Formula  Space group  Case  Theory  Longest Si–neighbour distance in the first coordination sphere [Å]  Strain component in the direction normal to (001) [%]
Ti2Ta2Si3Ge  Pmm2  +2.4% biaxial strain in the (001) plane  GGA-PBEsol  3.097  -2.928